First-principles data

* α-cristobalite SiO2(101) slab bearing 4.9 single silanols (≡Si-OH) per square nanometer of surface, band of the Si-O stretch of OH bonded to Si (mixed with the motion of the slab's own bonds; 4 modes per cell) at the reacting site before the step Mg-O-H* + HfCl4 → Mg-O-HfCl3* + HCl (earlier: MgCp2 binds at O-H and loses Cp as CpH, then H2O replaces the grafted group's Cp with OH, releasing CpH), lateral cell size 1.6 nm²: r2SCAN+rVV10 (remark: such values missed their lab check in r2SCAN+rVV10; other bonds also changed, which the equation doesn't show) harmonic wavenumber of the lowest mode in the band 888 1/cm, ω_harm (highest mode of the band) 922 1/cm, harmonic IR band position for out-of-plane polarization 919 1/cm, harmonic frequency for in-plane polarization 898 1/cm